First-principles data

Q: What does r2SCAN+rVV10 give for hydroxylated anatase TiO2(001) (4.7 nm⁻² terminal OH) with 4.7 nm⁻² adsorbed HCl (1.28 nm² slab cell) (remark: from a provisional projection)?
A: The mean ICOHP of the intact back bonds to Ti before the modification (surface O bonded to 1 H of the added atoms) is -6.20 eV and the mean ICOHP of the intact back bonds to Ti after the modification (surface O bonded to 1 H of the added atoms) is -3.71 eV.